DFT results

scalar-relativistic LDA run on pair of neutral K and Tc atoms in vacuum, lowest electronic state found, head-on collision, by centre-of-mass energy (remark: not checked against measurements) finished: classical turning point at 1000 eV = 0.566 Å, classical turning point at 3000 eV = 0.3877 Å